Computed values

Crystal & Symmetry & System & Functional & Remark & Result \\
\hline
cubic yttrium oxide & - & fluorine incorporated on the oxygen sublattice paired with zirconium incorporated on the yttrium sublattice, charge -1, spin 1/2, on the Y site with 6 O at a mean 2.28 Å, about C1 symmetry, nucleus: F with 3 Y at 2.27 to 2.38 Å, part of the defect, 2.31 Å from the atom with the most spin & PBEsol on HSE06 geometries & in a test radical the isotropic part was over 25% off the all-electron value & isotropic ¹⁹F hyperfine coupling a 13.5 MHz; axial ¹⁹F hyperfine coupling b (A∥ = a + 2b) 2.64 MHz \\
HfSiO4 & I41/amd & F on O's site next to P on Si's site, charge +1, spin 1/2, about Cs symmetry, nucleus: F with 2 Hf at 2.08 to 2.22 Å and 1 O at 2.38 Å, part of the defect, 2.62 Å from the atom with the most spin & r2SCAN on HSE06 geometries & this charge is never the stable one; in a test radical the isotropic part was over 25% off the all-electron value & isotropic ¹⁹F hyperfine coupling a 0.58 MHz; axial ¹⁹F hyperfine coupling b (A∥ = a + 2b) 2.07 MHz \\
α-alumina & R$\bar{3}$c & carbon incorporated on the oxygen sublattice paired with fluorine incorporated on the oxygen sublattice, charge 0, spin 1/2, about C1 symmetry, nucleus: F with 2 Al at 1.84 to 1.90 Å, part of the defect, 2.71 Å from the atom with the most spin & HSE06 & in a test radical the isotropic part was over 25% off the all-electron value & isotropic ¹⁹F hyperfine coupling a -6.80 MHz; axial ¹⁹F hyperfine coupling b (A∥ = a + 2b) 4.69 MHz \\
wurtzite gallium nitride & P6$_3$mc & fluorine incorporated on the nitrogen sublattice paired with phosphorus incorporated on the nitrogen sublattice, charge +1, spin 1/2, about C1 symmetry, nucleus: F with 3 Ga at 1.99 to 2.29 Å, part of the defect, 2.53 Å from the atom with the most spin & r2SCAN on HSE06 geometries & this charge is never the stable one; in a test radical the isotropic part was over 25% off the all-electron value & isotropic ¹⁹F hyperfine coupling a 1044 MHz; axial ¹⁹F hyperfine coupling b (A∥ = a + 2b) 104 MHz \\
zirconium silicate & I4$_1$/amd & fluorine incorporated on the oxygen sublattice paired with a hydrogen interstitial defect, charge +1, spin 1/2, about C1 symmetry, nucleus: F with 1 Si at 1.66 Å and 2 Zr at 2.35 to 2.54 Å, part of the defect, 2.35 Å from the atom with the most spin & r2SCAN on HSE06 geometries & this charge is never the stable one; in a test radical the isotropic part was over 25% off the all-electron value & isotropic ¹⁹F hyperfine coupling a 28.9 MHz; axial ¹⁹F hyperfine coupling b (A∥ = a + 2b) 12.7 MHz \\
polar orthorhombic hafnium oxide & Pca2$_1$ & fluorine incorporated on the oxygen sublattice paired with strontium incorporated on the hafnium sublattice, charge 0, spin 1/2, on the O site with 3 Hf at a mean 2.10 Å, about C1 symmetry, nucleus: F with 2 Hf at 2.09 to 2.18 Å and 1 Sr at 2.44 Å, part of the defect, 3.4 Å from the atom with the most spin & r2SCAN on HSE06 geometries & this charge is never the stable one; the electron may be partly the host's own; in a test radical the isotropic part was over 25% off the all-electron value & isotropic ¹⁹F hyperfine coupling a -0.44 MHz; axial ¹⁹F hyperfine coupling b (A∥ = a + 2b) 1.12 MHz \\
hexagonal lanthanum oxide & - & fluorine incorporated on the oxygen sublattice paired with germanium incorporated on the lanthanum sublattice, charge -1, spin 1/2, on the O site with 4 La at a mean 2.39 Å, about C1 symmetry, nucleus: F with 3 La at 2.45 to 2.50 Å and 2 O at 2.79 to 2.80 Å, part of the defect, 3.21 Å from the atom with the most spin & DD-PBE0 on HSE06 geometries & this charge is never the stable one & isotropic ¹⁹F hyperfine coupling a 14.6 MHz; axial ¹⁹F hyperfine coupling b (A∥ = a + 2b) 3.89 MHz; net spin on the atom (in its Voronoi cell) 0.006 electrons \\
quartz-type germanium dioxide & - & fluorine incorporated on the oxygen sublattice paired with hafnium incorporated on the germanium sublattice, charge 0, spin 1/2, about C1 symmetry, nucleus: F with 1 Hf at 1.97 Å, part of the defect, 2.41 Å from the atom with the most spin & r2SCAN on HSE06 geometries & this charge is never the stable one; in a test radical the isotropic part was over 25% off the all-electron value & isotropic ¹⁹F hyperfine coupling a 475 MHz; axial ¹⁹F hyperfine coupling b (A∥ = a + 2b) 165 MHz \\